With PBEsol, we obtain for Si: the Si(001) surface with 1 C, 1 O and 1 H added, structure 54d61c an energy difference ΔE with respect to the starting configuration of 0.33 eV.